Calculated properties

r²SCAN+rVV10 run on adsorbate-free Cu(111), Cl atom (bonded to C, and to Cu of the surface) of intact adsorbed CH3Cl, coverage = 1.14/nm2 finished: Cl–C bond length = 1.80 angstrom, adsorbate–substrate bond distance d(Cl–Cu) = 2.52 angstrom, height above the topmost non-hydrogen atom of the adsorbate-free surface = 2.6 angstrom